formula	case	theory	remark	log10 of the forward rate constant in s⁻¹ (200 °C)	log10 of the forward rate constant in s⁻¹ (300 °C)	log10 of the forward rate constant in s⁻¹ (400 °C)
dissociation of adsorbed MoOCl3 into adsorbed MoCl3 and O on CO-precovered Mo(110) (10.7 CO per nm²)	simulation cell of 1.12 nm² in the surface plane	harmonic transition-state theory on optB88-vdW//rev-vdW-DF2	the same calculation in rev-vdW-DF2 missed its lab check on clean surfaces' barriers; an adsorbed state may be short-lived; it may split as it lands; the saddle has no imaginary mode on a rigid slab; an earlier saddle may be higher; may be too fast, as any rise to the separated fragments isn't counted	11.3	11.5	11.6
O2 dissociation (O2* → 2 O*) on Rh(211) with 1.7 preadsorbed Cp ligands per nm²	simulation cell of 1.78 nm² in the surface plane	harmonic transition-state theory on RPBE//rev-vdW-DF2	it may split as it lands; the search may have missed a lower arrangement of the layer	11.1	11.5	11.7
the reaction Ir(acac)3* → Ir(acac)2* + acac* on Ir(211) precovered with 5.5 H per nm²	1.82 nm² cell, acac: acetylacetonate	harmonic transition-state theory on optB88-vdW//rev-vdW-DF2	the same calculation in rev-vdW-DF2 missed its lab check on clean surfaces' barriers; DFT didn't follow the whole path; may be too fast, as any rise to the separated fragments isn't counted	2.3	4.4	5.9
dissociation step *RuH2(PF3)4 → *RuH2(PF3)3 + *PF3 on O/Ru(0001) with 7.5 O atoms per nm² already on the surface	simulation cell of 1.59 nm² in the surface plane	harmonic transition-state theory on RPBE//rev-vdW-DF2	an adsorbed state may be short-lived; it may split as it lands; an earlier saddle may be higher; may be too fast, as any rise to the separated fragments isn't counted; further bonds break past the saddle; the reactant is unbound in this method, so this means little	11.5	11.7	11.8